Simulation summary

| Compound | Symmetry | System | Theory | Remark | Result |
|---|---|---|---|---|---|
| InHf3N2 | P63/mmc, No. 194 | (10-10) surface | the study of adsorption in HSE06 (starting from r²SCAN's structures) | - | HSE06 adsorption energy of H -0.754 eV |
| Hf2TiN2 | R-3m | (01-15) surface | the study of adsorption in HSE06 (starting from r²SCAN's structures) | - | HSE06 adsorption energy of H -1.54 eV |
| La3Cu3In | Cmcm, No. 63 | (1 3 0) surface | the study of adsorption in HSE06 (starting from r²SCAN's structures) | - | HSE06 adsorption energy of H -0.91 eV; HSE06 adsorption energy of CH3 0.06 eV; ΔE_ads(H) − ΔE_ads(CH3) (HSE06) -0.97 eV |
| ZrTi3As2 | I4mm | (001) surface | the study of adsorption in HSE06 (starting from r²SCAN's structures) | - | HSE06 adsorption energy of H -0.686 eV |
| CdAlSbTe | R3m, No. 160 | (11-20) surface | the study of adsorption in HSE06 (starting from r²SCAN's structures) | - | HSE06 adsorption energy of H 0.39 eV |
| Pd13Ge2 | P-1, No. 2 | (1 1 -2) surface | the study of adsorption in HSE06 (starting from r²SCAN's structures) | - | HSE06 adsorption energy of H -0.84 eV; HSE06 adsorption energy of S -1.741 eV; HSE06 adsorption energy difference ΔE_H* − ΔE_S* 0.90 eV |
| HgZn2Te3 | Cc | (010) surface | the study of adsorption in HSE06 (starting from r²SCAN's structures) | - | HSE06 adsorption energy of H 1.37 eV |
| Sr3AlSb3 | Cmce | (001) surface | the study of adsorption in HSE06 (starting from r²SCAN+rVV10's structures) | - | HSE06 adsorption energy of H 1.08 eV |
| lanthanum copper oxytelluride | P4/nmm, No. 129 | (1 0 2) surface | the study of adsorption in HSE06 (starting from r²SCAN's structures) | at this coverage | HSE06 adsorption energy of H 0.87 eV |
| Zn2InGaO5 | P63/mmc, No. 194 | (11-20) surface | the study of adsorption in HSE06 (starting from r²SCAN's structures) | - | HSE06 adsorption energy of H -0.418 eV |
| Ti4C3N | R-3m, No. 166 | (01-18) surface | the study of adsorption in HSE06 (starting from r²SCAN's structures) | - | HSE06 adsorption energy of H -0.329 eV |
| BaCu2Zn3 | P6/mmm, No. 191 | (10-10) surface | the study of adsorption in HSE06 (starting from r²SCAN+rVV10's structures) | - | HSE06 adsorption energy of H -0.32 eV |
| mercury peroxide | Pbca, No. 61 | (0 1 0) surface | the study of adsorption in HSE06 (starting from r²SCAN's structures) | - | HSE06 adsorption energy of H -1.46 eV |
| C8F8 | I41/a, No. 88 | (1 0 0) surface | the study of adsorption in HSE06 (starting from r²SCAN+rVV10's structures) | - | HSE06 adsorption energy of H 0.81 eV |
| one-dimensional long-period superstructure PdCu3 | P4/mmm, No. 123 | (1 1 7) surface | the study of adsorption in HSE06 (starting from r²SCAN's structures) | - | HSE06 adsorption energy of H -0.49 eV; HSE06 adsorption energy of CO -1.278 eV; ΔE_ads(H) − ΔE_ads(CO) (HSE06) 0.79 eV |
| Cu3GeS4 | I-42m, No. 121 | (1 0 2) surface | the study of adsorption in HSE06 (starting from r²SCAN's structures) | - | HSE06 adsorption energy of H -1.06 eV; HSE06 adsorption energy of S 0.27 eV; HSE06 adsorption energy difference ΔE_H* − ΔE_S* -1.33 eV |
| ZrReSi | P-62m, No. 189 | (11-21) surface | the study of adsorption in HSE06 (starting from r²SCAN's structures) | on one of two sides that nearly tie | HSE06 adsorption energy of H -1.489 eV |
| Hf3Al3C5 | P63/mmc, No. 194 | (0001) surface | the study of adsorption in HSE06 (starting from r²SCAN's structures) | - | HSE06 adsorption energy of H -1.07 eV |
| Ti2B3 | Cmcm, No. 63 | (0 1 0) surface | the study of adsorption in HSE06 (starting from r²SCAN's structures) | - | HSE06 adsorption energy of H -0.856 eV; HSE06 adsorption energy of CO -3.98 eV; ΔE_ads(H) − ΔE_ads(CO) (HSE06) 3.12 eV |
| SrIn2As2 | P63/mmc | (10-10) surface | the study of adsorption in HSE06 (starting from r²SCAN's structures) | - | HSE06 adsorption energy of H -0.09 eV |
| orthorhombic calcium zirconium oxide | - | (0 0 1) surface | the study of adsorption in HSE06 (starting from r²SCAN's structures) | - | HSE06 adsorption energy of H 1.03 eV |
| ScTi2N3 | Immm | (010) surface | the study of adsorption in HSE06 (starting from r²SCAN's structures) | - | HSE06 adsorption energy of H 0.21 eV; HSE06 adsorption energy of Cl -1.88 eV; HSE06 adsorption energy difference ΔE_H* − ΔE_Cl* 2.09 eV |
| TbIrGa3 | Pm-3m, No. 221 | (1 1 0) surface | the study of adsorption in HSE06 (starting from r²SCAN's structures) | on one of two sides that nearly tie | HSE06 adsorption energy of H -0.57 eV; HSE06 adsorption energy difference ΔE_H* − ΔE_S* 1.55 eV |
| Pd8Ge | I4/mmm, No. 139 | (3 0 1) surface | the study of adsorption in HSE06 (starting from r²SCAN's structures) | - | HSE06 adsorption energy of H -0.77 eV; HSE06 adsorption energy of S -1.526 eV; HSE06 adsorption energy difference ΔE_H* − ΔE_S* 0.76 eV |